formula	space group	case	experimental value	theory	conduction band minimum below the vacuum level [eV]
NiPS3 (nickel phosphorus trisulfide)	C2/m, monoclinic	(001)-oriented surface, 3 S termination above P, from the bulk band edges	-	DFT-HSE06	3.8
Sr5V3O12F	P63/m	(10-11) surface, ending in half a plane of O over Sr, O, half a plane of O and SrVO, from the bulk band edges	-	DFT-r2SCAN	1.9
K2PdSe2(001) surface	Immm, orthorhombic	K termination above PdSe2, from the bulk band edges	-	DFT-HSE06	1.2
Ba3MgSb2O9(10-12) surface	P63/mmc, hexagonal	2 O termination above a half layer of Ba4O2, O, Sb and BaO, from the bulk band edges	-	DFT-HSE06	1.8
Ba5Sb4	Cmce	(201) surface, ending in half a plane of Ba over Ba and 2 Sb, from the bulk band edges	-	r²SCAN+rVV10	2.6
Ba2ZrTiO6(100) surface	Fm-3m, cubic	Ba2O2 termination above ZrTiO4, from the bulk band edges	-	DFT-r2SCAN	0.7
α-nickel orthosilicate(100) surface	-	Ni termination above 2 O, from the bulk band edges	-	r²SCAN+U	1.8
SnNb2O6 (tin niobate)	C2/c, monoclinic	(100)-oriented surface, a half layer of Sn termination above O, from the bulk band edges	-	DFT-HSE06	3.0
MgMn(CO3)2(01-12) surface	R-3, rhombohedral	a half layer of C2O2 termination above 2 O, from the bulk band edges	-	DFT-HSE06	2.3
ZnSnSbP	Cc	(001) surface, ending in half a plane of SbP over ZnSn, from the bulk band edges	-	r²SCAN+rVV10	4.3
Sr3WO6 (tristrontium tungstate)	P21/c, monoclinic	(001)-oriented surface, O termination above O and SrW, from the bulk band edges	-	DFT-HSE06	1.8
wurtzite ZnTe	P63mc	(11-20) surface, ending in ZnTe over ZnTe, from the bulk band edges	ZnTe (cubic, F-43m): electron affinity = 3.53 eV (298 K)	r²SCAN+rVV10	3.4
MnWO3(0001) surface	R-3, rhombohedral	Mn termination above 3 O, from the bulk band edges	-	r²SCAN+U	2.3
Ba2Si (dibarium silicide)	Pnma, orthorhombic	(101)-oriented surface, Ba termination above BaSi, from the bulk band edges	-	DFT-HSE06	1.7
RbNiBr3 (rubidium nickel tribromide)	P63/mmc, hexagonal	(11-20)-oriented surface, Br termination above RbNiBr, from the bulk band edges	-	r²SCAN+U+rVV10	4.1
MgBeSe2	I-42d	(110) surface, ending in Se over MgBe, from the bulk band edges	-	DFT-HSE06	2.9
MgCdZn2O4(110) surface	I-42m, tetragonal	MgCdO2 termination above O, from the bulk band edges	-	DFT-HSE06	3.6
MnSc2O4(110) surface	Fd-3m, cubic	a half layer of O termination above a half layer of Sc, a half layer of O and MnScO2, from the bulk band edges	-	r²SCAN+U	2.2
KScMo2O8 (potassium scandium molybdate)	P-3m1, trigonal	(0001)-oriented surface, a half layer of KO2 termination above Mo, from the bulk band edges	-	DFT-HSE06	2.6
AgMg2InTe4(110) surface	I-42m, tetragonal	Mg2Te2 termination above AgInTe2, from the bulk band edges	-	r²SCAN+rVV10	4.1
CaGeF6	R-3	(01-12) surface, ending in F over 2 F, from the bulk band edges	-	DFT-HSE06	2.6
Al2SbP	I-42d	(101) surface, ending in half a plane of Sb over Al, from the bulk band edges	-	r²SCAN+rVV10	3.8
Ba2ZnO2F2(001) surface	I4/mmm, tetragonal	F termination above Ba, from the bulk band edges	-	DFT-r2SCAN	0.3
orthorhombic lead zirconate(001) surface	-	O termination above O and 2 Zr, from the bulk band edges	-	DFT-HSE06	1.8